At the SOGGA level, MnFe2MgN in P4/mmm, no. 123 shows an elastic modulus C13 of 121.5 GPa, an elastic modulus C33 of 426.6 GPa, an elastic modulus C44 of 109.6 GPa, a largest atomic spin magnetic moment of 1.425 μB, an E_MAE (easy axis > 0) of -0.020 meV atom⁻¹ and a magnetocrystalline anisotropy energy per unit volume (positive values favor an easy axis) of -0.306 MJ/m³.
At the PET-OMat-S+D3(BJ) (machine-learned potential) level, Bi4Sb2Te9 in Cm, no. 8 shows a Hill-averaged shear modulus GH of 17.12 GPa, an E_Hill of 44.41 GPa and a Poisson's ratio (Voigt–Reuss–Hill average) of 0.297.
According to PET-OMat-S (machine-learned potential), Pd3Au2AgPb2 in Amm2, no. 38 has a Hill-averaged shear modulus GH of 12.76 GPa, an E_Hill of 36.54 GPa, a Poisson's ratio (Voigt–Reuss–Hill average) of 0.432, a longitudinal wave velocity of the polycrystalline aggregate of 2.817 km s⁻¹, a transverse sound velocity vt of the polycrystalline aggregate of 0.976 km s⁻¹ and a Debye temperature from elastic constants of 123.5 K.
At the r2SCAN+D3(BJ) level, Bi4Te3 in R-3m (on the lattice of Bi4Se3) shows a nearest-neighbor distance averaged over all atoms of 3.022 angstrom and a mean first-shell distance ⟨R⟩ for the Te site of 3.082 angstrom.
At the HISS level, A15 Nb3Pt in Pm-3n, no. 223 shows a DOS near EF (about ±0.2 eV) of 0.931 states/eV per atom.
At the HSE06+D3(BJ) level, C10H10Br2CdN6O2 in P-1, no. 2 (at the lattice parameters of C10H10Cl2CdN6O2) shows a theoretical band gap Eg of 3.22 eV.
According to PET-OMat-S (machine-learned potential), Mn2Co4AlGe in R-3m, no. 166 has a formation energy from the elements of -0.33 eV/atom.
At the r2SCAN+rVV10 level, Sn2CdO3 in P21/m, no. 11 (at the lattice parameters of Sn2ZnO3) shows a DOS near EF (about ±0.4 eV) of 0.148 states/eV per atom.
According to PET-OMat-S (machine-learned potential), LiBaYICl5 in P1 has a Hill-averaged shear modulus GH of 8.60 GPa, an E_Hill of 22.74 GPa, a Poisson's ratio (Voigt–Reuss–Hill average) of 0.322, a longitudinal wave velocity of the polycrystalline aggregate of 3.244 km s⁻¹, a transverse sound velocity vt of the polycrystalline aggregate of 1.661 km s⁻¹ and a Debye temperature from elastic constants of 174.8 K.
At the MS-PBEl level, BaSr2CaTe4 in P2/m shows a formation energy from the elements of -1.80 eV/atom.
According to HSE06, BaFeSeO6 in C2, no. 5 (spiral magnetic structure, 90° turn angle) has a largest atomic spin magnetic moment of 1.905 μB and an energy difference E − E(ferromagnetic start) of 8.228 meV per Fe atom.
According to rVV10, Rh5Ni in P-3m1 has a magnetic moment per atom of 0.14 μB per atom.
According to MACE-MPA-0 (machine-learned potential), HfNb9 in P4/mmm has a formation energy from the elements of 0.01 eV/atom.
At the GW (G0W0 from HSE06) level, C4H9PO4Se in Pc, no. 7 (under 4 GPa) shows a theoretical band gap Eg of 7.02 eV.
At the PET-MAD-S 1.6 (machine-learned potential) level, MgLa2TaO6 in R-3, no. 148 (-3% equibiaxial strain in (11-20)) shows a mean atomic volume of 12.1 A^3/atom.
At the SCAN+rVV10 level, Ti8CoPd3 in P4/mmm, no. 123 (+3% equibiaxial strain in (110)) shows a DOS near EF (about ±0.4 eV) of 0.751 states/eV per atom, a spin polarization ratio near the Fermi energy of 1.80 % and a largest atomic spin magnetic moment of 1.276 μB.
At the r2SCAN level, WN in P63mc, no. 186 shows an a-axis lattice constant of 5.728 angstrom, a unit-cell parameter c of 5.749 angstrom, a density of 16.09 g/cm³, a nearest-neighbor distance averaged over all atoms of 2.167 angstrom, a d_min(N–first shell) of 2.150 angstrom and a first-shell N bond distance (max.) of 2.237 angstrom. As measured, WN (hexagonal, P-6m2) has a density of 15940 kg/m³.
At the r2SCAN level, SnGe2SeTe2 in Cm, no. 8 shows a mean atomic volume of 28.3 A^3/atom.
At the MACE-MPA-0 (machine-learned potential) level, Zr2CoRh in Cmmm, no. 65 shows a mean atomic volume of 17.2 A^3/atom.
At the HSE06 level, Hg3Zn2CdSe3Te3 in Cm shows a theoretical band gap Eg of 0.44 eV.
According to PBEsol, TlInCuCl2Br2 in Cmcm, no. 63 has a theoretical band gap Eg of 0.00 eV.
According to optB88-vdW, C2H2Cl4 in P21/c, no. 14 has a theoretical min. direct gap of 5.353 eV.
At the r2SCAN level, BaCaPb in Pnma, no. 62 (under 4 GPa) shows an a-axis lattice constant of 8.596 angstrom, a b of 5.205 angstrom, a unit-cell parameter c of 9.317 angstrom, a density of 6.128 g/cm³, a nearest-neighbor distance averaged over all atoms of 3.276 angstrom and a d_min(Ba–first shell) of 3.497 angstrom.
At the rMS-RPBEl level, Si5Ge6C in Pm (at 3 GPa) shows a theoretical band gap Eg of 0.00 eV.
According to PBEsol, NpSi2 in C2/c (+1.5% biaxial strain in the (001) plane) has a mean atomic volume of 17.9 A^3/atom.
According to MACE-MPA-0 (machine-learned potential), MnAu4Mg3 in I4/mmm, no. 139 has a mean atomic volume of 17.6 A^3/atom.
At the HSE06 level, Pb4CdSe2Te3 in R3m, no. 160 (at the lattice parameters of Hg4CdSe2Te3) shows a theoretical min. direct gap of 0.854 eV.
According to HSE06, rhombohedral BiFeO3 in R3c (-2% biaxial strain in the (11-20) plane) has a theoretical band gap Eg of 3.42 eV.
According to LDA, W2MoSe4Te2 in P3m1, no. 156 (+1.5% equibiaxial strain in (0001)) (remark: doubtful) has an average electron effective mass of 0.44 mₑ.
At the r2SCAN level, La4PS7 in P-4m2, no. 115 shows a density of 4.934 g/cm³, a nearest-neighbor distance averaged over all atoms of 2.904 angstrom, an a-axis lattice constant of 4.014 angstrom, a unit-cell parameter c of 16.94 angstrom and a ⟨d⟩ from the P site to its 8 NNs of 2.987 angstrom.
At the PBEsol level, Mg2HfZrN4 in P2/m, no. 10 (-2% equibiaxial strain in (001)) shows a theoretical band gap Eg of 0.86 eV.
At the HSE06 level, calcium-ferrite-type CaGa2O4 in Pnma shows a theoretical min. direct gap of 5.132 eV.